formula	space group	system	method	shortest Ce–Ge bond length, q = +1 [angstrom]	Ce off-site displacement, q = +1 [angstrom]	shortest Ce–Ge bond length, q = -1 [angstrom]	Ce off-site displacement, q = -1 [angstrom]
zinc-blende GeSi	F-43m	Ce on Si's site	HSE06	2.75	1.16	2.79	1.14